Calculated properties

We ran PBE0-D3(BJ) on gaseous Hf(OMe)3(OEt) and found that its molecular dipole moment is 0.18 D, its orbital energy of the HOMO is -7.46 eV, its calculated HOMO-LUMO separation is 7.19 eV, its zero-point vibrational energy (ZPVE) is 508.3 kJ mol⁻¹, its S° at T = 298 K is 575 J/(mol K) and its harmonic vibrational frequency of the most intense IR band is 1229 cm⁻¹.

When a pair of neutral O and Cu atoms in vacuum (most stable electronic state found, plus sign indicates excess positive charge on the Cu side) is calculated with scalar-relativistic r²SCAN, the dipole moment μ at an interatomic distance of 0.4 Å is -0.83 D, the dipole moment μ at an interatomic distance of 0.45 Å is -1.41 D, the dipole moment μ at an interatomic distance of 0.5 Å is -1.79 D, the dipole moment μ at an interatomic distance of 0.6 Å is -2.26 D, the dipole moment μ at an interatomic distance of 0.7 Å is -0.44 D and the dipole moment μ at an interatomic distance of 0.8 Å is -0.35 D.

We ran scalar-relativistic r²SCAN on a pair of neutral Co and Br atoms in vacuum (most stable electronic state found, plus sign indicates excess positive charge on the Br side) and found that its dipole moment μ at an interatomic distance of 1.2 Å is -0.90 D, its dipole moment μ at an interatomic distance of 1.3 Å is -1.27 D, its dipole moment μ at an interatomic distance of 1.4 Å is -1.55 D, its dipole moment μ at an interatomic distance of 1.5 Å is -1.82 D, its dipole moment μ at an interatomic distance of 1.6 Å is -2.39 D and its dipole moment μ at an interatomic distance of 1.8 Å is -2.98 D.

We ran scalar-relativistic r²SCAN on a pair of neutral Ge and In atoms in vacuum (most stable electronic state found, plus sign indicates excess positive charge on the In side) and found that its dipole moment μ at an interatomic distance of 2.4 Å is 1.19 D.

When a pair of neutral Ba and Lu atoms in vacuum (most stable electronic state found, plus sign indicates excess positive charge on the Lu side) is calculated with scalar-relativistic r²SCAN, the dipole moment μ at an interatomic distance of 1.5 Å is -1.12 D, the dipole moment μ at an interatomic distance of 1.6 Å is -1.17 D, the dipole moment μ at an interatomic distance of 1.8 Å is -1.38 D, the dipole moment μ at an interatomic distance of 2 Å is -2.33 D, the dipole moment μ at an interatomic distance of 2.2 Å is -5.96 D and the dipole moment μ at an interatomic distance of 2.4 Å is -5.80 D.

When a pair of neutral He and Cu atoms in vacuum (most stable electronic state found, plus sign indicates excess positive charge on the Cu side) is calculated with scalar-relativistic r²SCAN, the dipole moment μ at an interatomic distance of 0.05 Å is -0.34 D, the dipole moment μ at an interatomic distance of 0.07 Å is -0.46 D, the dipole moment μ at an interatomic distance of 0.1 Å is -0.54 D, the dipole moment μ at an interatomic distance of 0.125 Å is -0.56 D, the dipole moment μ at an interatomic distance of 0.15 Å is -0.57 D and the dipole moment μ at an interatomic distance of 0.2 Å is -0.63 D.

We ran PBE0-D3(BJ) on gaseous GeCl3(NHMe) and found that its molecular dipole moment is 2.60 D, its orbital energy of the HOMO is -7.83 eV, its calculated HOMO-LUMO separation is 6.26 eV, its zero-point vibrational energy (ZPVE) is 154.6 kJ mol⁻¹, its S° at T = 298 K is 407 J/(mol K) and its harmonic vibrational frequency of the most intense IR band is 520 cm⁻¹.

When gaseous Ge(acac)2 (acac: acetylacetonato) is calculated with PBE0-D3(BJ), the molecular dipole moment is 4.37 D, the orbital energy of the HOMO is -6.62 eV, the calculated HOMO-LUMO separation is 5.27 eV, the zero-point vibrational energy (ZPVE) is 590.8 kJ mol⁻¹, the S° at T = 298 K is 565 J/(mol K) and the harmonic vibrational frequency of the most intense IR band is 1574 cm⁻¹.

We ran scalar-relativistic r²SCAN on a pair of neutral P and Cs atoms in vacuum (most stable electronic state found, plus sign indicates excess positive charge on the Cs side) and found that its dipole moment μ at an interatomic distance of 0.25 Å is 1.42 D, its dipole moment μ at an interatomic distance of 0.3 Å is 0.79 D, its dipole moment μ at an interatomic distance of 0.35 Å is -4.05 D, its dipole moment μ at an interatomic distance of 0.4 Å is -3.71 D, its dipole moment μ at an interatomic distance of 0.45 Å is -3.26 D and its dipole moment μ at an interatomic distance of 0.5 Å is -2.59 D.

We ran scalar-relativistic r²SCAN on a pair of neutral K and Cu atoms in vacuum (most stable electronic state found, plus sign indicates excess positive charge on the Cu side) and found that its dipole moment μ at an interatomic distance of 1.8 Å is -6.15 D, its dipole moment μ at an interatomic distance of 2 Å is -6.41 D and its dipole moment μ at an interatomic distance of 2.2 Å is -6.75 D.

We ran PBE0-D3(BJ) on gaseous Al(hfac)I2 (hfac: hexafluoroacetylacetonate) and found that its μ is 3.44 D, its E(HOMO) is -7.57 eV, its calculated HOMO/LUMO gap, ΔE(H-L) is 3.57 eV, its zero-point vibrational energy (ZPVE) is 185.4 kJ mol⁻¹ and its standard-state entropy at 298 K is 561 J/(mol K).

When a pair of neutral W and Pb atoms in vacuum (most stable electronic state found, plus sign indicates excess positive charge on the Pb side) is calculated with scalar-relativistic r²SCAN, the dipole moment μ at an interatomic distance of 1 Å is -5.25 D, the dipole moment μ at an interatomic distance of 1.1 Å is -5.52 D, the dipole moment μ at an interatomic distance of 1.2 Å is -2.86 D, the dipole moment μ at an interatomic distance of 1.3 Å is -2.68 D, the dipole moment μ at an interatomic distance of 1.4 Å is -2.27 D and the dipole moment μ at an interatomic distance of 1.5 Å is -0.25 D.

We ran ωB97X-D3(BJ) on gaseous MoH((CH3)3CNH)((CH3)3CN)(N(CH3)2)2 and found that its electric dipole moment is 0.81 D.

We ran ωB97M-V without VV10//ωB97X-D3(BJ) on gaseous GeMe2(iPr) (name: isopropyldimethylgermanium) and found that its electric dipole moment is 0.52 D.

When gaseous PtMe3(OH) (name: hydroxotrimethylplatinum) is calculated with ωB97M-V without VV10//ωB97X-D3(BJ), the electric dipole moment is 2.23 D.

When an isolated pair of neutral H and He atoms (lowest electronic state found, positive if the He end is positive) is calculated with scalar-relativistic r²SCAN, the dipole moment μ at an interatomic distance of 0.6 Å is 3.31 D, the dipole moment μ at an interatomic distance of 0.7 Å is 2.51 D, the dipole moment μ at an interatomic distance of 0.8 Å is 1.96 D, the dipole moment μ at an interatomic distance of 0.9 Å is 1.56 D, the dipole moment μ at an interatomic distance of 1 Å is 1.25 D and the dipole moment μ at an interatomic distance of 1.1 Å is 1.01 D.

When gaseous [YF3]2 is calculated with PBE0-D3(BJ), the molecular dipole moment is 0.01 D, the orbital energy of the HOMO is -10.81 eV, the calculated HOMO-LUMO separation is 9.02 eV, the zero-point vibrational energy (ZPVE) is 30.1 kJ mol⁻¹, the S° at T = 298 K is 451 J/(mol K) and the harmonic vibrational frequency of the most intense IR band is 599 cm⁻¹.

We ran scalar-relativistic r²SCAN on a pair of neutral Cr and Y atoms in vacuum (most stable electronic state found, plus sign indicates excess positive charge on the Y side) and found that its dipole moment μ at an interatomic distance of 2 Å is 2.26 D and its dipole moment μ at an interatomic distance of 2.2 Å is 1.93 D.

We ran scalar-relativistic r²SCAN on a pair of neutral C and Pb atoms in vacuum (most stable electronic state found, plus sign indicates excess positive charge on the Pb side) and found that its dipole moment μ at an interatomic distance of 0.2 Å is 1.47 D, its dipole moment μ at an interatomic distance of 0.25 Å is 2.21 D, its dipole moment μ at an interatomic distance of 0.3 Å is 1.29 D, its dipole moment μ at an interatomic distance of 0.35 Å is 0.20 D, its dipole moment μ at an interatomic distance of 0.4 Å is -1.01 D and its dipole moment μ at an interatomic distance of 0.45 Å is -2.28 D.

When a pair of neutral Ge and Tc atoms in vacuum (most stable electronic state found, plus sign indicates excess positive charge on the Tc side) is calculated with scalar-relativistic r²SCAN, the dipole moment μ at an interatomic distance of 0.3 Å is -3.08 D, the dipole moment μ at an interatomic distance of 0.35 Å is -0.64 D, the dipole moment μ at an interatomic distance of 0.4 Å is -0.41 D, the dipole moment μ at an interatomic distance of 0.45 Å is -0.14 D, the dipole moment μ at an interatomic distance of 0.5 Å is 0.11 D and the dipole moment μ at an interatomic distance of 0.6 Å is 0.00 D.

We ran ωB97M-V without VV10//ωB97X-D3(BJ) on gaseous Rh(EtCp)(C2H4) (name: (ethylcyclopentadienyl)(ethylene)rhodium) and found that its electric dipole moment is 1.02 D.

We ran PBE0-D3(BJ) on gaseous GePhCl3 and found that its molecular dipole moment is 3.66 D, its orbital energy of the HOMO is -8.01 eV, its calculated HOMO-LUMO separation is 6.60 eV, its zero-point vibrational energy (ZPVE) is 250.6 kJ mol⁻¹, its S° at T = 298 K is 442 J/(mol K) and its harmonic vibrational frequency of the most intense IR band is 434 cm⁻¹.

When a pair of neutral Kr and Tc atoms in vacuum (most stable electronic state found, plus sign indicates excess positive charge on the Tc side) is calculated with scalar-relativistic r²SCAN, the dipole moment μ at an interatomic distance of 1.3 Å is 0.33 D, the dipole moment μ at an interatomic distance of 1.4 Å is 0.39 D, the dipole moment μ at an interatomic distance of 1.5 Å is 0.32 D, the dipole moment μ at an interatomic distance of 1.6 Å is 0.18 D, the dipole moment μ at an interatomic distance of 1.8 Å is -0.13 D and the dipole moment μ at an interatomic distance of 2 Å is -0.40 D.

We ran scalar-relativistic r²SCAN on a pair of neutral H and Al atoms in vacuum (most stable electronic state found, plus sign indicates excess positive charge on the Al side) and found that its dipole moment μ at an interatomic distance of 0.6 Å is -1.95 D, its dipole moment μ at an interatomic distance of 0.7 Å is -2.13 D, its dipole moment μ at an interatomic distance of 0.8 Å is -2.17 D, its dipole moment μ at an interatomic distance of 0.9 Å is -2.10 D, its dipole moment μ at an interatomic distance of 1 Å is -1.97 D and its dipole moment μ at an interatomic distance of 1.1 Å is -1.77 D.